Simulation summary

r2SCAN meta-GGA run on SiO2 (silica) (P6222) (remark: doubtful: it includes the strain energy of another functional's geometry) finished: E − E(C2) = -36.75 meV/atom
PET-OMat-S (machine-learned potential) run on 2H-SiC (P63mc), started as wurtzite finished: E − E(C2) = -704.2 meV/atom